First-principles data

With hybrid DFT (HSE06), we obtain for trigonal Mg₇In₂Ga in #156 a density of states within about 0.4 eV of the Fermi level of 0.290 states/eV per atom.

Calculations on a nanosheet of orthorhombic ZrSnSSe₃ in #31 (2 monolayers) with TASK (remark: doubtful) yield an electron affinity of 5.86 eV.

Calculations on W substituting for Pt in PtCu3 in Pm-3m (1 in 8) with DFT (PBEsol) yield a substitution energy of 2.44 eV.

Calculations on the (110) surface of TiNbMo2 in Fm-3m (6.7 Å film) with PET-MAD-S 1.6 (machine-learned potential) yield a surface energy of 2.55 J/m2.

With SCAN+rVV10, we obtain for trigonal InGeTe₃ in #162 an electron effective mass of 0.15 m_e.

Calculations on the monoclinic LiFePb₂O₆ (010) surface in #15 (thickness t = 7.9 Å) with PBEsol+DMFT (remark: not the ground state) yield a largest lasting moment of a d shell in the paramagnet of 3.882 μB and a largest instantaneous moment of a d shell of 4.006 μB.

With DFT (r2SCAN), we obtain for monoclinic CaHOAt in #12 a hole mass (harmonic mean over directions) of 0.730 m_e.

With DFT (r2SCAN), we obtain for a Cd substitutional on Zn (Cd_Zn) (8-fold site) in orthorhombic Ca₂Zn₃Ga₄Sn in #21 (1-in-9 replacement) a lattice constant a of 5.999 Å, a lattice constant b of 6.018 Å, a lattice constant c of 11.23 Å, a mean distance from the doped site to its 8 nearest neighbours of 2.924 Å and a change in volume per atom of 1.638 %.